Simulation summary

* glassy phosphosilicate network of composition Si₃₂P₄O₇₄ with 0.125 P atoms per Si, reaction Si-O + NH3 → Si-NH2 + H-O of one molecule with one Si-O bond, one bond chosen as representative, 1.62 Å long, coordination 4 O at the attacked Si and 2 Si at the leaving O, angle at that O 131°: PBE0-D3(BJ) on r2SCAN+rVV10 geometries (remark: the glass is a bond-switching model) calculated electronic gap of the cell at k = 0 before the gas molecule enters 7.79 eV, calculated Γ-point band gap of the supercell in the pre-reaction complex 6.50 eV, calculated Γ-point band gap of the cell at the transition state 6.79 eV, calculated product-state energy gap of the cell at the Gamma point 7.24 eV
* single gas-phase pair of neutral Sr and Tc atoms, ΔE = E_pair − ΣE_atom, lowest electronic state identified: scalar-relativistic LDA (remark: not checked against measurements) interaction energy at a separation of 2.2 Å -1.753 eV, interaction energy at a separation of 2.4 Å -1.923 eV
* Ge substituting for Al at the 180° domain wall on (10-10) in wurtzite AlN, inversion boundary IDB* with zigzag structure, defect with q = +1, periodic wall area 185 Å² per defect: PBEsol on r2SCAN+rVV10 geometries (remark: not checked against measurements; uncorrected for its images' field, which can attract the wall) defect–domain-wall binding energy (positive = attractive) 0.017 eV, abs(ΔE) between the two domains 0.000 eV
* gas-phase negative ion formation via e⁻ + FeBr₂(CO) → FeBr(CO) + Br⁻: B2GP-PLYP-D3(BJ)//ωB97X-D3(BJ) (remark: not checked against measurements) 0 K thermochemical threshold energy -0.56 eV